Calculated properties

Hf3Ta2NbC6 (P-1), neutral C vacancy (next to 3 Hf, 2 Nb and 1 Ta), 24-atom cell, from the pure elements / r2SCAN / ΔEf 1.38 eV
Al2NP (R3m), Sn_P center, 1 in 7 / r²SCAN+D3(BJ)-ATM / total spin moment per cell 1 μ_B / maximum atom-resolved spin moment 0.049 μ_B